| Formula | Symmetry | Case | Theory | Remark | H − HZB [meV/atom] |
|---|---|---|---|---|---|
| 2H-SiC | P63mc | at 10 GPa | CHGNet 0.3.0 (machine-learned potential) | - | 4.19 |
| wurtzite manganese(II) telluride | - | pressure: 3 GPa | r²SCAN | doubtful: it includes the strain energy of another functional's geometry | -0.610 |
| hexagonal TaGe | #194 | P = 4 GPa, initial structure: wurtzite | r²SCAN | doubtful: it includes the strain energy of another functional's geometry | -717.5 |
| hexagonal ordered Sn₀.₅Ge₀.₅ | #186 | pressure: 4.5 GPa | GGA-PBE | - | 16.98 |